Q: What does r²SCAN give for indium metal (In) [I4/mmm, No. 139] (DFT-r2SCAN optimised crystal structure)?
A: The average Fermi velocity is 17.1 ×10⁵ m/s.

Task: estimate the GGA-PBEsol result for NiAs-type nickel bismuthide [P6₃/mmc, No. 194] (DFT-r2SCAN optimised crystal structure).
Answer: average Fermi velocity 7.34 ×10⁵ m/s

Q: What does GGA-PBEsol give for rhodium telluride (Rh₃Te₄) [C2/m, No. 12] (relaxed using the r2SCAN functional, b the shortest axis and a the longest)?
A: The average Fermi velocity is 4.78 ×10⁵ m/s.

Q: What does GGA-PBEsol give for the Lu-Cu compound LuCu₂ [Imma, No. 74] (r2SCAN-optimized geometry with lattice parameters a < b < c)?
A: The average Fermi velocity is 5.82 ×10⁵ m/s.